r²SCAN run on NiPt3Te4 (space group Fmmm), +3% biaxial strain in the (001) plane, other dimensions held finished: mean nearest-neighbor separation = 2.594 angstrom, minimum first-shell distance around Ni = 2.562 angstrom, maximum first-shell Ni–neighbour separation r_max = 2.562 angstrom
optB88-vdW run on triclinic HfNb3In2 intermetallic (space group P1), -3% biaxial strain in the (001) plane, other dimensions held finished: DOS near EF (about ±0.4 eV) = 0.740 states/eV per atom
SevenNet-0+D3(BJ) (machine-learned potential) run on monoclinic hafnium zirconium selenide (HfZr3Se12) (space group Cm), +1.5% uniaxial strain along [010] finished: elastic strain energy = 0.930 meV/atom, uniaxial stress (tension positive) = 0.893 GPa
HSE06+D3 run on monoclinic molybdenum tungsten selenide (Mo3WSe8) (space group Cm) finished: density = 7.564 g cm⁻³, mean nearest-neighbor separation = 2.507 angstrom
r²SCAN run on hexagonal cesium hafnium bromide (CsHfBr3) (space group P6_3/mmc) finished: DOS near EF (about ±0.2 eV) = 0.433 states/eV per atom
r²SCAN run on tetragonal IrCo2Pt2 intermetallic (space group P4/n) finished: formation enthalpy = -0.01 eV/atom
r²SCAN run on tetragonal AsGa5Sb4 (space group I-4) finished: average volume per atom = 27.5 Å3/atom
HSE run on BaPd2Ga (space group R-3m), -1.5% biaxial strain in the (0001) plane finished: DOS near EF (about ±0.2 eV) = 0.349 states/eV per atom, average Fermi velocity = 6.008 10⁵ m/s
r2SCAN+D3(BJ) run on CHBr3 (space group P63), at 3 GPa finished: electron effective mass m* = 0.90 m0
r2SCAN+D4 run on triclinic C4H8N10S8 (space group P-1) finished: average volume per atom = 13.5 Å3/atom
rSCAN run on L12 Pd3V finished: computed VBM–CBM gap = 0.00 eV
PBEsol+DMFT run on cubic InFeIr2 intermetallic (space group Fm-3m), on the lattice of MgFeIr2 finished: computed VBM–CBM gap = 0.00 eV
GGA-PBEsol run on monoclinic Ag5Tl3 intermetallic (space group C2/m) (remark: doubtful: the cells may differ in a second way, such as a distortion that only some of them made, so their differences needn't come from the stated change) finished: average volume per atom = 20.1 Å3/atom
GGA-PBEsol run on monoclinic yttrium tin telluride (Y4SnTe4) (space group C2/m) finished: formation enthalpy = -1.30 eV/atom
HSE run on Ca2TeSO8 (space group P-4m2) finished: average volume per atom = 28.7 Å3/atom
r²SCAN run on RbKHfCl6 (space group I-4) finished: density = 3.282 g cm⁻³, mean nearest-neighbor separation = 2.653 angstrom, cell parameter a = 7.095 angstrom, cell parameter along the c axis = 10.37 angstrom, avg. NN distance at the Hf site (6 neighbors) = 2.454 angstrom
HSE run on La2FeTe (space group R-3m), on the lattice of La2GaTe finished: computed VBM–CBM gap = 0.00 eV
HSE12s run on tetragonal LaAuGa2Al4 intermetallic (space group P4/mmm) finished: DOS near EF (about ±0.2 eV) = 0.203 states/eV per atom
GGA-PBEsol run on orthorhombic yttrium chromium boride (YCrB4) (space group Cmmm) finished: DOS near EF (about ±0.4 eV) = 0.227 states/eV per atom
r²SCAN run on orthorhombic Rh5Ag intermetallic (space group Cmmm) finished: DOS near EF (about ±0.2 eV) = 1.668 states/eV per atom, Hill-averaged shear modulus GH = 105.8 GPa, aggregate Young's modulus Y (VRH) = 276.0 GPa, isotropic Poisson ratio (VRH) = 0.305, longitudinal acoustic velocity (polycrystalline average) = 5.586 km s⁻¹, transverse acoustic velocity vT in polycrystalline form = 2.960 km s⁻¹
LAK run on rhombohedral strontium lanthanum tin oxide (SrLa2SnO6) (space group R-3) finished: computed VBM–CBM gap = 4.45 eV
MN15 run on rhombohedral AsBiHgSe (space group R3m) finished: computed VBM–CBM gap = 1.27 eV
PBEsol+D3(BJ) run on CsTlSnF6 (space group P312) (remark: doubtful: it relaxed to a cell whose proportions differ from the given one's by over 8%) finished: average volume per atom = 20.3 Å3/atom
r²SCAN run on monoclinic Sr2Cu6Sn intermetallic (space group C2/m) finished: computed VBM–CBM gap = 0.00 eV